Simulation summary

r2SCAN+rVV10 predicts that ScMgTlTe3 (P21/m) has a formation energy of -1.01 eV/atom. r2SCAN predicts that ZnPt2PdSc2 (Ibam) has a calculated band gap with spin-orbit coupling of 0.00 eV. r2SCAN+rVV10 predicts that Ba3Pd4Bi2 (C2/m) has a states at the Fermi level per eV per atom of its element (Ba 5d) of 0.16, a states at the Fermi level per eV per atom of its element (Pd 4d) of 0.14, a states at the Fermi level per eV per atom of its element (Bi 6s) of 0.014 and a states at the Fermi level per eV per atom of its element (Bi 6p) of 0.28. r2SCAN gives GaMo6Ge (Pm-3) an interband ε2 (0.5 eV) of 74, an interband ε2 (0.75 eV) of 52, an interband ε2 (1 eV) of 40, an interband ε2 (1.25 eV) of 30, an interband ε2 (1.5 eV) of 36 and an interband ε2 (2 eV) of 33. r2SCAN+U shifted to the HSE06 gap gives SrLaCoMnO6 (Cm) a refractive index at long wavelengths of 2.49, an electronic permittivity of 6.18, a refractive index at 589 nm of 2.73, a birefringence at long wavelengths of 0.227, a birefringence at 589 nm of 0.383 and an onset of direct absorption at 1 per μm of 2.56 eV. r2SCAN predicts that ZrScCS (P-6m2) has a permittivity at 633 nm (ε1) of 11 and a permittivity at 633 nm (ε2) of 9.3. r2SCAN+rVV10 predicts that Er2NdNa3Te6 (C2/m) has a volume of 31.3 Å³/atom. r2SCAN+rVV10 predicts that Sb3Se4 (R-3m) (remark: elastically unstable) has a density of 5.97 g/cm³. r2SCAN+U+rVV10 gives TiCaNaCl6 (C2/c) a nearest neighbours (Ti–Cl) of 2.43 Å, a nearest neighbours (Ca–Cl) of 2.70 Å and a nearest neighbours (Na–Cl) of 2.79 Å. r2SCAN predicts that Na3Cr2US6 (C2/m) has a nearest neighbours (Cr–S) of 2.50 Å, a nearest neighbours (U–S) of 2.71 Å and a nearest neighbours (Na–S) of 2.75 Å. r2SCAN predicts that Be3Ni2Lu (P6/mmm) has an absorption of a small sphere in water (400 to 700 nm) of 22 μm²/μm³ and an absorption of a small sphere in water (700 to 1350 nm) of 4.5 μm²/μm³. r2SCAN predicts that AlGa2Zn5 (Pbam) has a states at the Fermi level per eV per atom of its element (Zn 3d) of 0.011, a states at the Fermi level per eV per atom of its element (Ga 4s) of 0.079, a states at the Fermi level per eV per atom of its element (Ga 4p) of 0.35 and a states at the Fermi level per eV per atom of its element (Al 3p) of 0.26. r2SCAN+rVV10 gives C4H8AgFN8 (P-1) a mean Bader basin volume (Ag) of 20.7 Å³, a mean Bader basin volume (C) of 5.5 Å³, a mean Bader basin volume (N) of 16.6 Å³, a mean Bader basin volume (H) of 2.5 Å³ and a mean Bader basin volume (F) of 15.7 Å³. HSE06 gives YbSiCl (P-3m1) a calculated band gap with spin-orbit coupling of 0.00 eV. r2SCAN predicts that AuMo5Ta6 (Immm) has a width of hyperbolic range of 0.00 eV and a mean interband ε2 from 800 to 2500 nm of 58. r2SCAN gives Zn4LaCa2Si4 (Immm) a mean interband ε2 from 800 to 2500 nm of 15.